Simulation summary

crystal  symmetry  functional  remark  result
MgSi  P21/m  r2SCAN+D3(BJ)  -  formation energy per atom 0.0 eV per atom
HgSiF6  R-3  DFT (PBEsol)  doubtful  hole conductivity effective mass (directional harmonic mean) 2.678 m0
CaSb2ZrO6  R3  r2SCAN meta-GGA  doubtful  formation energy per atom -2.4 eV per atom
In3Ga3As4P2  P3m1  DFT-LDA  doubtful: it includes the strain energy of another functional's geometry  formation energy per atom -0.2 eV per atom